r²SCAN predicts that Sc4AuAg3 (No. 123) (remark: doubtful) has a phonon resistivity ρph perpendicular to c at T = 300 K of 25.90 μΩ·cm, a phonon-limited resistivity along the c axis at 300 K of 30.61 μΩ·cm, an electron-phonon coupling parameter of 0.512 and an electron mean free path (EMFP) at 300 K of 4.002 nm. GGA-PBEsol predicts that Hg3SSe2 (No. 156) has a calculated VBM–CBM gap of 0.00 eV. PET-MAD-S 1.6 (machine-learned potential) gives ordered Cd0.4Zn0.6O (No. 8) (ε_[100] = -1.2%, uniaxial) (remark: without LO-TO splitting) a highest-frequency Γ mode without LO–TO splitting of 557 cm⁻¹. PET-OMAD-S (machine-learned potential) gives ordered In0.6Ga0.2Al0.2Sb (No. 160) (applied [0001]–[1-100] shear of +3%) (remark: without LO-TO splitting) a highest-frequency Γ mode without LO–TO splitting of 308 cm⁻¹. vdW-DF3-opt2 gives Zr3In3Al2 (No. 189) a calculated VBM–CBM gap of 0.00 eV. SevenNet-0 (machine-learned potential) predicts that LiSr2AuO4 (No. 123) has a Hill shear modulus of 43.63 GPa, a Hill-averaged Young's modulus of 111.6 GPa, a second-order elastic constant C11 of 211.5 GPa, a second-order elastic constant C12 of 53.66 GPa, a second-order elastic constant C13 of 26.18 GPa and a second-order elastic constant C33 of 143.1 GPa. r2SCAN+SOC gives TlScCdF6 (P312) a calculated lowest direct bandgap of 4.755 eV. r²SCAN predicts that LaCoAl5 (No. 123) has a volume per atom of 18.5 Å³ per atom. GGA-PBEsol gives MoSi2-type Au2Al (I4/mmm) (+1.6% uniaxial strain along [110]) (remark: without LO-TO splitting) a highest-frequency Γ mode without LO–TO splitting of 209 cm⁻¹. r²SCAN predicts that chalcopyrite CdSnAs2 (No. 122) (ε_[110] = +2%, uniaxial) has an E_strained − E_unstrained of 2.344 meV atom⁻¹ and a uniaxial tensile stress (negative in compression) of 1.317 GPa. MACE-MPA-0 (machine-learned potential) gives AgMgRhH6 (No. 216) a volume per atom of 8.6 Å³ per atom. r2SCAN+D3(BJ) gives TiRe3S6Te2 (P3m1) a volume per atom of 19.6 Å³ per atom. BEEF-vdW predicts that InGa3N3As (No. 8) ((010) plane strained biaxially by +3%) has a volume per atom of 16.1 Å³ per atom. HSE06+D3(BJ) predicts that Sn3SSe3Te2 (No. 156) has a formation energy from the elements of -0.33 eV atom⁻¹. TM gives ordered RuGe0.2Si0.8 (No. 123) a DOS near EF (about ±0.2 eV) of 0.103 states/eV per atom. r²SCAN predicts that ordered MnFeHf0.5Zr0.5Si2 (No. 21) (applied [010]–[001] shear of +1.8%) has a lowest zone-centre optic mode frequency (negative when imaginary) of 110.9 cm⁻¹.